Within HSEsol, the (10-10) surface of yttrium nickel germanide (YNi₂Ge) in P6₃/mmc, No. 194 (slab thickness = 3.5 Å) is found to have a density of states within about 0.2 eV of the Fermi level of 0.578 states/eV per atom. The (10-10) surface of Sc-Rh-Ga compound ScRh₄Ga₃ in R-3m, No. 166 (slab thickness = 6.2 Å) was studied in optB88-vdW, where its work function equals 4.44 eV. Within r²SCAN, Zn_Ag in Ba-Mg-Ag-In compound BaMg₂AgIn in I4mm, No. 107 (11.1% Zn substitution) is found to have a lattice constant a of 4.883 Å, a lattice constant c of 11.90 Å, a mean distance from the doped site to its 5 nearest neighbours of 2.834 Å and a change in volume per atom of -0.129 %. Nb5W3 in Cmmm was studied in MACE-MPA-0 (machine-learned potential), where its bulk modulus equals 243 GPa. The (101) surface of iron silicide (Fe₅Si) in P4/mmm, No. 123 (slab thickness = 10.6 Å) was studied in HSEsol (remark: doubtful: it includes the strain energy of another functional's geometry), where its surface energy equals 2.17 J/m2. Within PBEsol, V_Br⁰ in a sheet of LuH₂Br (32 atoms/cell) is found to have a computed widest gap near the Fermi level of 0.292 eV and a computed gap between filled and empty levels of 0.292 eV. Re_W (next to 4 Mo and 4 W) in Nb-W-Mo compound NbW₂Mo in F-43m, No. 216 (sublattice concentration 1/16) was studied in TM (remark: doubtful: it includes the strain energy of another functional's geometry), where its substitution energy equals -0.20 eV. Within optB88-vdW, Pb_Sb (site 3 of 3) in platinum tin antimonide (Pt₂SnSb₃) in Pm, No. 6 (16.7% Pb substitution) is found to have a density of states within about 0.4 eV of the Fermi level of 0.317 states/eV per atom. BeZn₂CdSeTe₃ in Cm, No. 8 was studied in PET-OMAD-S (machine-learned potential), where its energy of formation equals -0.40 eV/atom. Within LDA, the (0001) surface of manganese carbide (Mn₃C₂) in R-3c, No. 167 (slab thickness = 8.8 Å) is found to have a density of states within about 0.2 eV of the Fermi level of 0.919 states/eV per atom, a spin polarisation near the Fermi level of -21.42 % and a largest spin moment on one atom of 2.150 μB. Within r2SCAN+rVV10, the Mo-Ni-Au compound MoNiAu₂ in P4mm, No. 99 is found to have a volume of 14.9 Å³/atom. The (100) surface of W2Pt4Ni3 in C2/m (8.1 Å film) was studied in PET-OMat-S (machine-learned potential), where its surface energy equals 2.69 J/m2. Within SOGGA, the (11-20) surface of Zr4AlC2Sb in P-6m2 (8.3 Å film) (remark: doubtful: it includes the strain energy of another functional's geometry) is found to have a surface energy of 2.07 J/m2. Within r²SCAN, Hg_Zn in Zr-Zn-In compound Zr₄Zn₂In₅ in P2/m, No. 10 (16.7% Hg substitution) is found to have a density of states within about 0.4 eV of the Fermi level of 0.424 states/eV per atom. Within PBEsol, v_N⁰ (next to 3 Hf and 3 Zr) in hafnium zirconium vanadium nitride (Hf₃Zr₄VN₈) in R-3m, No. 166 (32 atoms/cell) is found to have a density of states within about 0.4 eV of the Fermi level of 0.336 states/eV per atom, a spin polarisation near the Fermi level of 2.44 %, a net spin moment of the cell of 2.986 μB and a largest spin moment on one atom of 1.378 μB. Zr_Ba in barium copper oxide (Ba₂CuO₃) in Immm, No. 71 (sublattice concentration 1/10) was studied in AM05, where its density of states within about 0.4 eV of the Fermi level equals 0.195 states/eV per atom. Within PET-OMat-S (machine-learned potential), CuAg₃Cd₂Ge₂S₄Se₄ in C2, No. 5 is found to have a volume of 24.5 Å³/atom. Within PET-OMat-S (machine-learned potential), Cd₂Zn₄STeSe₄ in Cm, No. 8 is found to have a bulk modulus of 50 GPa. Within PBEsol, the (110) surface of Fe-Rh-Al compound FeRh₂Al₃ in P4/mmm, No. 123 (slab thickness = 6.2 Å) is found to have a mean distance to the nearest neighbour of 2.479 Å, a distance between the film's outermost nuclei of 4.430 Å and a shortest distance between two atoms of 2.381 Å. Within r2SCAN+SOC, Pb_Si (site 2 of 3) in a sheet of ordered Ge₀.₄Si₀.₆C (sublattice concentration 1/12) is found to have a density of states within about 0.4 eV of the Fermi level of 0.115 states/eV per atom. Within PBEsol, YLuBiSbO₈ in C2, No. 5 (remark: doubtful) is found to have a static permittivity of 17.9. Within r²SCAN, a (0001) surface slab of V (~11 Å thick, outermost V replaced by Ti) is found to have a density of states within about 0.2 eV of the Fermi level of 1.549 states/eV per atom. yttrium indium phosphide (YIn₇P₈) in Fmmm, No. 69 (two solute atoms near each other) was studied in MS0, where its density of states within about 0.4 eV of the Fermi level equals 0.395 states/eV per atom. Pb_Al in Ti-Au-Al compound TiAuAl in I4mm, No. 107 (sublattice concentration 1/9) was studied in r²SCAN, where its density of states within about 0.4 eV of the Fermi level equals 0.542 states/eV per atom. Within PBEsol, a neutral As vacancy (site 4 of 4) in Al2PAs in R3m (48-atom cell) (remark: doubtful: the moment doesn't fit the electron count, so bands are partly filled on this k-mesh) is found to have a net spin moment of the cell of 0.759 μB and a largest spin moment on one atom of 0.058 μB. The (10-10) surface of Mn-Ni compound MnNi₅ in P-62m, No. 189 (slab thickness = 11.1 Å) was studied in r²SCAN, where its surface energy equals 2.50 J/m2. Within PBEsol, the Pt-Zn-Ga compound Pt₅Zn₄Ga in P4/mmm, No. 123 is found to have a density of states within about 0.2 eV of the Fermi level of 0.230 states/eV per atom. BaSr2Ag6 in P6/mmm was studied in PBEsol, where its elastic constant C33 equals 40.30 GPa, its elastic constant C44 equals 20.65 GPa, its Poisson's ratio (Hill average) equals 0.312, its longitudinal speed of sound in a polycrystal equals 3.138 km/s, its transverse speed of sound in a polycrystal equals 1.640 km/s and its elastic Debye temperature equals 183.3 K. iridium nickel silicide (IrNi₃Si₄) in R3, No. 146 was studied in mTASK, where its density of states within about 0.4 eV of the Fermi level equals 0.229 states/eV per atom. Nb_Ti in Ti-Co-Pt-Al compound TiCoPtAl in R3m, No. 160 (sublattice concentration 1/8) was studied in HSE06 (remark: doubtful: it includes the strain energy of another functional's geometry), where its substitution energy equals 1.30 eV. Zn substituting for Al (8-fold site) in Y3ScAl4 in P4/mmm (1 in 16) was studied in r²SCAN, where its density of states within about 0.4 eV of the Fermi level equals 0.438 states/eV per atom. Within PBEsol, a (110) surface slab of Mg-Y-Ag compound Mg₂YAg (~7 Å thick, outermost Mg replaced by Cd) is found to have a computed band gap of 0.00 eV.